Calculations on rhombohedral InGaZnO4 (IGZO) in R3m (under 8 GPa) with r²SCAN yield a volume of 11.3 Å³/atom.

With GGA-PBEsol, we obtain for rhombohedral NaRb2TlF6 (sodium rubidium thallium fluoride) in R-3 ((0001)-plane biaxial strain: -1.5%) a calculated E_gap of 3.76 eV.

With r2SCAN-L, we obtain for Ir2CuNiAl4 in C222 a DOS within ~0.2 eV of EF of 0.353 states/eV per atom.

Measurements on unstrained AlSb (zincblende, F-43m) find a smallest direct gap of 2.3 eV (295 K, critical point E0, electroreflectance). With GLLB-SC, we obtain for AlSb in P42/mnm (-0.5% uniaxial strain along [110]) a calculated lowest direct band-gap energy E_dir of 1.673 eV.

With PET-OMAD-S (machine-learned potential), we obtain for hexagonal Ti-Pt-Cu compound TiPtCu in P-6m2 a volume of 14.1 Å³/atom.

Calculations on MgHgSi2P4 in I-4 with MVS yield a calculated E_gap of 2.01 eV.

Calculations on trigonal Nb2Li2Se3S in P3m1 with HSE (remark: without LO-TO splitting) yield a maximum zone-center phonon frequency (no LO-TO splitting) of 424 cm⁻¹.

Calculations on trigonal Sc2InAlN4 (scandium indium aluminum nitride) in P3m1 (under 8 GPa) with PET-OMAD-S (machine-learned potential) yield a volume of 12.2 Å³/atom.

Calculations on PtAl7 in Fmmm with HSE yield a calculated E_gap of 0.00 eV.

With PET-OMat-S (machine-learned potential), we obtain for tetragonal Li2BeZnSb2 (lithium beryllium zinc antimonide) in P-4m2 a compression modulus of 48 GPa.

Calculations on hexagonal AlC2 (aluminum carbide) in P6/mmm (in the AlB2 lattice) with PET-OMat-S (machine-learned potential) (remark: without LO-TO splitting) yield a maximum zone-center phonon frequency (no LO-TO splitting) of 286 cm⁻¹.

Calculations on monoclinic Mn3MgSeSTe2 in Pm (in the MgCd3SeSTe2 lattice) with HSE yield a calculated E_gap of 1.56 eV.

Calculations on tetragonal Zn3SSe2 in I-4m2 ((001)-plane biaxial strain: +0.8%) with Stillinger-Weber (force field) yield a strain energy Es of 0.847 meV atom⁻¹ and a mean in-plane stress (negative in compression) of 0.763 GPa.

With HSE, we obtain for monoclinic InNaRb2I3Cl in Pm a mean I–neighbor distance (6 nearest neighbors) of 3.553 Å and a mean Cl–neighbor distance (6 nearest neighbors) of 3.341 Å.

With DD-r2SCANH, we obtain for CdI2-type silicon disulfide a calculated E_gap of 2.53 eV.

With rev-vdW-DF2, we obtain for orthorhombic Hf2ZrN (hafnium zirconium nitride) in Cmmm (remark: doubtful: it includes the strain energy of another functional's geometry) a heat of formation of -1.09 eV per atom.

With r2SCAN0, we obtain for In4SnO8 in C2/m a calculated E_gap of 3.81 eV.

Calculations on hexagonal CaRu3SnGe (calcium ruthenium tin germanide) in P-6m2 with GGA-PBEsol yield a volume of 18.1 Å³/atom.

Calculations on monoclinic Li2ThPbSe4 (lithium thorium lead selenide) in P2/m with GGA-PBEsol yield a polycrystalline shear wave velocity of 1.744 km s⁻¹ and a Debye temperature ΘD from the average sound velocity of 199.4 K.

Calculations on tetragonal ScInN2 (scandium indium nitride) in P-4m2 with WC yield a harmonic mean of the directional hole effective masses of 1.111 m0.

Calculations on rhombohedral AlIn4PSb4 in R3m with GGA-PBEsol yield a heat of formation of -0.06 eV per atom.

Calculations on monoclinic V-Ni-Pd compound V8NiPd3 in C2/m with SG4 yield a DOS within ~0.4 eV of EF of 1.042 states/eV per atom and an energy relative to the composition-weighted average of V2Pd and V2Ni in their Fmmm forms of 5.303 meV atom⁻¹.

Calculations on tetragonal V-W compound V2W in I4/mmm (in the Ta2W lattice) with HSE (remark: without LO-TO splitting) yield a maximum zone-center phonon frequency (no LO-TO splitting) of 193 cm⁻¹.

With r²SCAN, we obtain for tetragonal ScInAl2N4 (scandium indium aluminum nitride) in P-4m2 a calculated lowest direct band-gap energy E_dir of 2.505 eV.